Computed values

| crystal | symmetry | functional | Eg^dir − Eg (DD-r2SCANH) [eV] |
|---|---|---|---|
| Ca3PI3 | I4132 | DD-r2SCANH with spin-orbit coupling | 0.00 |
| Y3ScO6 | R-3 | DD-r2SCANH with spin-orbit coupling | 0.00 |
| CuGa3P2Se2 | P-4m2 | DD-r2SCANH with spin-orbit coupling | 0.00 |